Simulation summary

At the DFT (r2SCAN) level, Ga2RhNiCa (space group I-4m2) shows an ε1 at 633 nm of -6.4 and an imaginary part of the dielectric function at 633 nm of 19.